Q: What does isotropic Eliashberg theory in r2SCAN give for CoNiP6 [C2/m] (spin-orbit: if heavy)?
A: The isotropic Eliashberg Tc is 2.3 K.

Task: estimate the isotropic Eliashberg theory in r2SCAN result for rhombohedral niobium diboride [R-3m].
Answer: isotropic Eliashberg Tc 0.0 K
When NbB2 (P6/mmm) is measured, the superconducting temperature is 5.2 K (conflicting reports).

Q: What does Eliashberg theory (on r2SCAN's linear response, with PBEsol's spin-orbit correction) give for tetragonal Hf2YN3 [I4/mmm] (spin-orbit: if heavy)?
A: The isotropic Eliashberg Tc is 6.4 K, the anisotropic Eliashberg Tc with the r2SCAN functional (incl. SOC correction, if any) is 6.5 K, the λ is 0.69, the r2SCAN logarithmically averaged phonon energy ħω_log, with the spin-orbit coupling correction if any is 25.3 meV, the r2SCAN electronic specific heat coefficient γ, including any spin-orbit correction is 5.50 mJ/(mol K²) and the λL (clean limit) is 38 nm.

Task: estimate the isotropic Eliashberg theory in r2SCAN result for PS2 [P-3m1] (spin-orbit: if heavy).
Answer: isotropic Eliashberg Tc 11.2 K

Task: estimate the isotropic Eliashberg theory in r2SCAN result for Ti8CN6 [Fm-3m].
Answer: isotropic Eliashberg Tc 2.9 K

Task: estimate the Eliashberg theory (on r2SCAN's linear response, with PBEsol's spin-orbit correction) result for rhombohedral Ta2Ti2C3O [R-3m] (spin-orbit: if heavy).
Answer: isotropic Eliashberg Tc 6.8 K, anisotropic Eliashberg Tc with the r2SCAN functional (incl. SOC correction, if any) 7.3 K, λ 0.68, r2SCAN logarithmically averaged phonon energy ħω_log, with the spin-orbit coupling correction if any 27.3 meV, r2SCAN electronic specific heat coefficient γ, including any spin-orbit correction 12.16 mJ/(mol K²) and r2SCAN London penetration depth λL in the clean limit, including any SOC correction 45 nm

Task: estimate the isotropic Eliashberg theory in r2SCAN result for trigonal Ir9Si5 [P-3m1].
Answer: isotropic Eliashberg Tc 1.4 K

Task: estimate the isotropic Eliashberg theory in r2SCAN result for monoclinic NaC6 [P2/m] (spin-orbit: if heavy).
Answer: isotropic Eliashberg Tc 33.9 K

Q: What does isotropic Eliashberg theory in PBEsol give for Li5RhN4 [P4/m]?
A: The isotropic Eliashberg Tc is 3.3 K.

Q: What does isotropic Eliashberg theory in r2SCAN give for tetragonal Nb8Zr [I4/mmm]?
A: The isotropic Eliashberg Tc is 18.0 K.

Task: estimate the isotropic Eliashberg theory in PBEsol result for ZrNb13N [P4/mmm].
Answer: isotropic Eliashberg Tc 13.4 K

Q: What does isotropic Eliashberg theory in r2SCAN give for orthorhombic Mg5LiB10C2 [Amm2] (spin-orbit: if heavy)?
A: The isotropic Eliashberg Tc is 1.1 K.